- Nb₅Ag₃ (space group C2/m): PET-OMat-S (machine-learned potential) bulk elastic modulus 137 GPa
- C₂₀H₁₂F₂N₄O₄ (space group Cc): SevenNet-l3i5+D3(BJ) (machine-learned potential) bulk elastic modulus 13 GPa